Calculated properties

With rev-vdW-DF2, we obtain for CO<sub>2</sub> on the (111) surface of iridium precovered with 7.8 CO species per nm² (1.03 nm² cell) a r(O–C) within the adsorbate of 1.17 Å.

Calculations on the etch step COF2(g) → COF (on 1 As) + F (on 1 In) (COF2 breaking its C-F bond) on unpassivated In<sub>0.5</sub>Ga<sub>0.5</sub>As(110) surface (1.46 nm² cell) with r2SCAN+rVV10 (remark: the alloy is an ordered stand-in; the path starts from an adduct; the saddle covers only a later part of the step) yield a ZPE correction to the activation energy from the adsorbed state of -0.03 eV.

Calculations on a Zn atom (bonded to 4 O; 3.97 Å from the defect) at an O vacancy holding two H (charge 0; as two H on metals; the missing O was bonded to 3 In and 1 Zn; nearest metals In at 2.0 Å, In at 2.1 Å, Zn at 2.5 Å, In at 2.6 Å and Zn at 3.2 Å) in amorphous In-Ga-Zn-O (In:Ga:Zn = 2:1:3) with HSE06 on r2SCAN geometries (remark: such values missed their lab check; a learned potential made the glass) yield a ⁶⁷Zn quadrupolar coupling constant C_Q of -26.8 MHz.

Calculations on the C self-interstitial adjacent to Sc replacing Si in 4H-SiC (4H polytype, charge -2, spin 1/2, on the quasi-cubic site of Si, about Cs symmetry, nucleus: C with 4 Si at 1.85 to 1.90 Å, 2.89 Å from the atom with the most spin, mean of 2 alike) with HSE06 yield an A<sub>iso</sub>(¹³C) of 9.96 MHz, a ¹³C anisotropic hyperfine parameter b (A∥ = a + 2b) of 1.17 MHz, a Voronoi atomic spin population ρ of 0.011 electrons, a spin-up minus spin-down s occupation in the atom's PAW sphere of 0.002 electrons and a spin-up minus spin-down p occupation in the atom's PAW sphere of 0.005 electrons.

Calculations on the reaction Zr(Me2amd)* + 3 F* → Zr vacancy + ZrF3(Me2amd)(g) (Me2amd = N,N'-dimethylacetamidinate) at a top Zr atom (originally bonded to 6 F; already out on the surface, 6.4 Å from its lattice site) on fluorinated (-111) facet of m-ZrO<sub>2</sub> carrying 18.0 F per square nanometre (in a rebuilt form of the surface, 1.33 nm² cell) with RPBE//r2SCAN+rVV10 (remark: not checked against measurements; includes a rearrangement of the surface; the surface has many rebuilt forms, and lower ones may exist; the surface is metastable, as it has a lower form) yield an energy required for desorption of the etch product of 0.31 eV.

Calculations on an O atom (bonded to 3 Ga and 1 Zn; to 2 Ga and 1 Zn without the defect; 2.88 Å from the defect) at interstitial H (charge -1; as a hydroxyl; nearest metals Zn at 2.4 Å, Zn at 2.5 Å, Ga at 2.6 Å, Zn at 2.7 Å and Ga at 2.9 Å) in amorphous Ga-Zn oxide (Ga:Zn = 1:1) with r²SCAN (remark: such values missed their lab check; a learned potential made the glass; metals trap two of the electrons; the sign means little, as η is near 1) yield a ¹⁷O quadrupole coupling C_Q (eQV_zz/h) of -3.05 MHz and a quadrupolar asymmetry of 0.97.

With RPBE on r2SCAN geometries, we obtain for one impact of a neutral 25 eV Ar atom on Cl-exchanged β-Si<sub>3</sub>N<sub>4</sub>(0001) (6.0 NH<sub>2</sub> and 6.0 NH per nm², 6.0 NH<sub>2</sub>→Cl exchanges per nm²) (incident along the normal, on a line that passes 0.08 Å from H 0.7 Å above the top and 0.49 Å from N 0.1 Å below the top, slab at 0 K, at the moment of the greatest force on the projectile) (remark: not checked against measurements; one trajectory, not a mean) a relative potential energy (reference: substrate at rest, projectile far from the surface) of 12.34 eV.

With PBEsol on r2SCAN geometries, we obtain for interstitial Ni in a-SiCN:H with 21 at.% H (charge +3, Fermi level at mid-gap, mean over cells' lowest sites) (remark: not checked against measurements; the glass is a bond-switching model; the guest binds to a flaw of the glass in some cells; the glass settled further in some cells; charge or spin leaves the guest in some cells) a solution energy relative to bulk Ni of 3.62 eV and an E<sub>sol</sub> (ref. free Ni atom) of -1.84 eV.